Task: estimate the r2SCAN result for a Zn atom (bonded to 4 O; 2.70 Å from the defect) at interstitial H (charge -1; as a hydroxyl; nearest metals In at 2.5 Å, In at 2.7 Å, Zn at 2.7 Å, In at 2.7 Å and In at 2.9 Å) in InGaZnO4 (amorphous, low density, 5.53 g/cm³) (remark: such values missed their lab check; a learned potential made the glass; metals trap two of the electrons, and in HSE06 such forms are almost never as stable as charge +1; includes a lasting rearrangement of the glass).
Answer: ⁶⁷Zn NMR quadrupolar coupling parameter C_Q 22.4 MHz and EFG asymmetry parameter η 0.63